Q: What does r²SCAN give for a neutral tantalum vacancy in Ti$_{3}$Ta$_{2}$Ge$_{3}$ in P6$_{3}$/mcm (32-site supercell)?
A: The mean outward shift of the defect site's first shell of neighbours is -0.074 Å and the largest shift of a host atom is 0.088 Å.

Task: estimate the r²SCAN result for a neutral palladium vacancy (site 4 of 4) in HfPd$_{9}$Bi$_{2}$ in P4/mmm (24-site supercell).
Answer: mean outward shift of the defect site's first shell of neighbours -0.027 Å and largest shift of a host atom 0.115 Å

Q: What does r²SCAN give for a neutral strontium vacancy (next to 12 Sr) in Sr$_{3}$Ca$_{5}$ in R-3m (32-site supercell)?
A: The mean outward shift of the defect site's first shell of neighbours is -0.006 Å and the largest shift of a host atom is 0.074 Å.

Q: What does r²SCAN give for a neutral scandium vacancy (next to 3 As, 2 S and 1 Se) in Sc$_{6}$As$_{3}$SeS$_{2}$ in C2/m (36-site supercell)?
A: The mean outward shift of the defect site's first shell of neighbours is 0.015 Å and the largest shift of a host atom is 0.094 Å.

Task: estimate the r²SCAN result for a neutral selenium vacancy (next to 1 Cu and 3 Ti) in CuTi$_{4}$InSe$_{8}$ in I-4m2 (28-site supercell).
Answer: mean outward shift of the defect site's first shell of neighbours -0.611 Å and largest shift of a host atom 1.827 Å

Q: What does r²SCAN give for a neutral scandium antisite on the yttrium site (site 2 of 3) in Y$_{5}$Sc$_{3}$As$_{8}$ in R-3m (32-site supercell)?
A: The mean outward shift of the defect site's first shell of neighbours is -0.069 Å and the largest shift of a host atom is 0.069 Å.

Q: What does r²SCAN give for a neutral phosphorus vacancy in In$_{4}$PAs$_{2}$Sb in P-42m (32-site supercell)?
A: The mean outward shift of the defect site's first shell of neighbours is -0.268 Å and the largest shift of a host atom is 0.538 Å.

Task: estimate the r²SCAN result for a neutral aluminum antisite on the cobalt site (14-fold site) in FeCoAl in P3m1 (36-site supercell).
Answer: mean outward shift of the defect site's first shell of neighbours 0.037 Å and largest shift of a host atom 0.169 Å

Q: What does GGA-PBEsol give for a neutral nitrogen vacancy (site 1 of 6) in Sc$_{3}$In$_{2}$GaN$_{6}$ in Amm2 (24-site supercell)?
A: The mean outward shift of the defect site's first shell of neighbours is -0.003 Å and the largest shift of a host atom is 0.245 Å.

Task: estimate the r2SCAN+D3(BJ) result for a neutral gallium vacancy (site 1 of 5) in In$_{3}$Ga$_{5}$TeSe$_{7}$ in P3m1 (48-site supercell).
Answer: mean outward shift of the defect site's first shell of neighbours -0.045 Å and largest shift of a host atom 0.473 Å

Q: What does r²SCAN give for a neutral Au-on-Ag antisite in Ba8AuAg3 in R-3m (24-atom cell)?
A: The mean outward shift of the defect site's first shell of neighbours is -0.062 Å and the largest shift of a host atom is 0.065 Å.

Q: What does HSE give for a neutral oxygen vacancy (next to 4 Ga) in MgZnGa$_{4}$O$_{8}$ in R3m (28-site supercell)?
A: The mean outward shift of the defect site's first shell of neighbours is -0.024 Å and the largest shift of a host atom is 0.175 Å.

Q: What does GGA-PBEsol give for a neutral tellurium vacancy (site 4 of 8) in CdZnTe$_{2}$ in R3m (48-site supercell)?
A: The mean outward shift of the defect site's first shell of neighbours is -0.458 Å and the largest shift of a host atom is 0.722 Å.

Task: estimate the r²SCAN result for a neutral arsenic vacancy in BaCuAsS$_{4}$ in I-4 (28-site supercell).
Answer: mean outward shift of the defect site's first shell of neighbours -0.286 Å and largest shift of a host atom 2.877 Å

Task: estimate the r²SCAN result for a neutral titanium vacancy (next to 2 Al, 2 Mo and 8 Ti) in Ti$_{4}$MoAl$_{3}$ in Cm (32-site supercell).
Answer: mean outward shift of the defect site's first shell of neighbours -0.012 Å and largest shift of a host atom 0.136 Å

Task: estimate the HSE result for a neutral In-on-Sc antisite (site 2 of 4) in Sc5In3N8 in Fmm2 (48-atom cell).
Answer: mean outward shift of the defect site's first shell of neighbours 0.047 Å and largest shift of a host atom 0.058 Å